First-principles data

Crystal	Symmetry	System	Theory	Remark	Result
HfZrO4	Pc	nitrogen substitutional on oxygen (NO), O site, 1 Hf + 2 Zr neighbours at a mean 2.11 Å, net moment 0 μB at charge +3 and 1 μB at charge +2, metastable form at charge +2	DD-r²SCAN	it has rearranged away from the named sites; a lower electronic state was found; such values missed their lab check	vertical emission energy for radiative capture of an electron by the defect in charge state +3 0.67 eV
monoclinic ZrO2	-	platinum substitutional on zirconium (PtZr), net magnetization 1 μB (q = +1), 0 μB (q = 0)	HSE06	such energies were too low in their lab check	vertical emission energy for radiative capture of an electron by the defect in charge state +1 3.40 eV; vertical absorption energy for exciting an electron from the defect at charge 0 to the conduction band 5.27 eV
m-HfO2	-	magnesium–vacancy complex (MgHf–VO), O site, CN = 4 (Hf), d_avg = 2.20 Å, M = 1 μB (q = -1), 0 μB (q = -2), metastable at q = -1	HSE06	the host also self-traps holes; such energies were too low in their lab check	vertical emission energy for recombination of a valence band hole with the defect in charge state -2 3.31 eV; E_abs for hole photoemission to the valence band from q = -1 (vertical) 5.31 eV
rutile (TiO2)	-	iron substitutional on titanium (FeTi), net magnetization 4 μB (q = +2), 3 μB (q = +1)	DD-r²SCAN	one charge is never the lowest (negative U); the spin is unsure; depends on the cell's size; such values missed their lab check	vertical emission energy for radiative capture of an electron by the defect in charge state +2 2.03 eV
4H-SiC	P63mc	vacancy of Si next to interstitial F, on the quasi-cubic site of Si, net spin 2 μB at charge -1 and 1 μB at charge -2	HISS	the spin is unsure; such values missed their lab check	vertical emission energy for radiative capture of an electron by the defect in charge state -1 0.35 eV; vertical absorption energy for exciting an electron from the defect at charge -2 to the conduction band 1.33 eV; vertical emission energy for recombination of a valence band hole with the defect in charge state -2 2.36 eV; E_abs for hole photoemission to the valence band from q = -1 (vertical) 3.33 eV
α-CaF2	-	oxygen substitutional on fluorine (OF), net magnetization 1 μB (q = 0), 0 μB (q = -1)	r2SCAN	such energies were too low in their lab check	vertical emission energy for radiative capture of an electron by the defect in charge state 0 2.99 eV; vertical absorption energy for exciting an electron from the defect at charge -1 to the conduction band 6.80 eV; vertical emission energy for recombination of a valence band hole with the defect in charge state -1 1.23 eV; E_abs for hole photoemission to the valence band from q = 0 (vertical) 5.04 eV
InGaZnO4	P2/m	vacancy–hydrogen complex (V_In–H_i), with an ordered cation distribution, In sublattice site surrounded by 6 O at 2.19 Å on average, net spin moment 1 μB when the charge is +1 and 0 μB when it is 0	HISS	one charge is never the lowest (negative U); such values missed their lab check	vertical emission energy for radiative capture of an electron by the defect in charge state +1 0.36 eV; vertical absorption energy for exciting an electron from the defect at charge 0 to the conduction band 3.68 eV; vertical emission energy for recombination of a valence band hole with the defect in charge state 0 0.37 eV; E_abs for hole photoemission to the valence band from q = +1 (vertical) 3.68 eV
wurtzite GaN	-	cadmium–vacancy complex (CdGa–VGa), net magnetization 3 μB (q = -1), 2 μB (q = -2)	r2SCAN	the spin is unsure; the pair isn't bound at some charges; such energies were too low in their lab check	vertical emission energy for radiative capture of an electron by the defect in charge state -1 0.76 eV; vertical absorption energy for exciting an electron from the defect at charge -2 to the conduction band 1.47 eV; vertical emission energy for recombination of a valence band hole with the defect in charge state -2 0.90 eV; E_abs for hole photoemission to the valence band from q = -1 (vertical) 1.60 eV
cubic Y2O3	Ia-3	Al on Y's site, on the Y site with 6 O neighbours at a mean 2.28 Å, net spin 0 μB at charge 0 and 1 μB at charge -1	HSE06	the host also self-traps holes; such energies were too low in their lab check	vertical emission energy for recombination of a valence band hole with the defect in charge state -1 4.02 eV
zincblende GaP	F-43m	zirconium substitutional on gallium (ZrGa), net magnetization 1 μB (q = 0), 2 μB (q = -1)	r2SCAN	such energies were too low in their lab check	vertical emission energy for radiative capture of an electron by the defect in charge state 0 0.16 eV; vertical absorption energy for exciting an electron from the defect at charge -1 to the conduction band 0.30 eV; vertical emission energy for recombination of a valence band hole with the defect in charge state -1 1.55 eV; E_abs for hole photoemission to the valence band from q = 0 (vertical) 1.68 eV
diamond cubic Si	Fd-3m	Zn on Si's site next to Zn on Si's site, net spin 2 μB at charge 0 and 1 μB at charge -1	r2SCAN	the spin is unsure; a lower electronic state was found; such energies were too low in their lab check	vertical emission energy for radiative capture of an electron by the defect in charge state 0 0.60 eV; vertical absorption energy for exciting an electron from the defect at charge -1 to the conduction band 0.65 eV; vertical emission energy for recombination of a valence band hole with the defect in charge state -1 0.12 eV; E_abs for hole photoemission to the valence band from q = 0 (vertical) 0.18 eV
beta-Si3N4	P63/m	Al on Si's site next to Si on N's site, on the N site with 3 Si neighbours at a mean 1.73 Å, net spin 1 μB at charge +1 and 0 μB at charge 0	HSE06	one charge is never the lowest (negative U); the pair isn't bound at some charges; such energies were too low in their lab check	vertical emission energy for radiative capture of an electron by the defect in charge state +1 2.93 eV; vertical absorption energy for exciting an electron from the defect at charge 0 to the conduction band 4.91 eV; vertical emission energy for recombination of a valence band hole with the defect in charge state 0 0.86 eV; E_abs for hole photoemission to the valence band from q = +1 (vertical) 2.84 eV